DFT results

Crystal; Symmetry; System; Functional; Remark; Result
NbTiPtSe6; P3m1; -; rVV10; -; formation energy -0.7 eV per atom
TiCo2P2; P-3m1, no. 164; -; PBEsol; -; "ab-plane ρ × λ 12.17 10⁻¹⁶ Ω m²; c-axis resistivity scaling figure of merit (ρ0λ) 9.710 10⁻¹⁶ Ω m²; Voigt-Reuss-Hill Poisson ratio ν_VRH 0.303; vL (polycrystal) 7.173 km s⁻¹; transverse acoustic velocity vT in polycrystalline form 3.815 km s⁻¹; ΘD (elastic) 545.2 K"
La5Ag; P4/mmm, no. 123; +2% biaxial strain in the (110) plane; r2SCAN; -; "D(E) averaged from about 0.2 eV below to about 0.2 eV above EF 1.471 states/eV per atom; energy difference ΔE with respect to the unstrained lattice 2.960 meV atom⁻¹; average of the two in-plane principal stresses (tension taken as positive) 0.617 GPa"
CsRbAu2Te2Se4; C2; +1% uniaxial strain along [100], other dimensions held; HSE06; -; calculated Eg 1.7 eV
Rh3Ir; Pm-3m; +1.5% uniaxial strain along [001]; PET-OMat-S (machine-learned potential); -; lowest zone-centre optic mode frequency (negative when imaginary) 138.2 cm^-1
YSc3Hf4Ag4; Cm; -; PBEsol; -; volume 21 Å³ per atom
211 MAX phase Zr2AlC; -; -; HISS; -; calculated Eg 0.0 eV
MnIn; P6/mmm, no. 191; -; LAK; -; "D(E) averaged from about 0.2 eV below to about 0.2 eV above EF 0.479 states/eV per atom; spin polarization around the Fermi energy -44.26 %; largest local magnetic moment (spin contribution) 3.851 μB"
BaGe3Si; I4mm, no. 107; -; PET-MAD-S 1.6 (machine-learned potential); doubtful: it relaxed to a cell whose proportions differ from the given one's by over 8%; volume 23 Å³ per atom
YTeF; Cmcm, no. 63; -; HSE06; -; "hole conductivity effective mass (directional harmonic mean) 0.427 m₀; polycrystalline shear modulus in the Voigt-Reuss-Hill approximation 23.20 GPa; E_Hill 59.71 GPa; ω_max(Γ) of the simulation cell 424.9 cm^-1; Voigt-Reuss-Hill Poisson ratio ν_VRH 0.287; vL (polycrystal) 3.853 km s⁻¹"
Te3SeO8; C2; at 4 GPa; PBEsol; -; lowest zone-centre optic mode frequency (negative when imaginary) 62.99 cm^-1
AgBS2; I-42d, no. 122; -; r2SCAN; -; volume 16 Å³ per atom
Ta2Se; P4/nmm, no. 129; -2.4% uniaxial strain along [110], other dimensions held; PBEsol; -; D(E) averaged from about 0.2 eV below to about 0.2 eV above EF 0.678 states/eV per atom
wurtz-kesterite Ag2ZnSiS4; -; -; HISS; -; lowest zone-centre optic mode frequency (negative when imaginary) 40.34 cm^-1
Sc2Ni2Ga; Immm, no. 71; -; r2SCAN; -; "ρ 5.841 g/cc; average nearest-neighbor distance 2.489 Å; cell parameter a 4.081 Å; b 5.109 Å; unit-cell edge length c 7.553 Å; mean bond length between the Ga site and its 4 nearest neighbours 2.461 Å"
InGeCrF6; P3; +0.75% uniaxial strain along [11-20]; r2SCAN+rVV10; -; largest local magnetic moment (spin contribution) 2.514 μB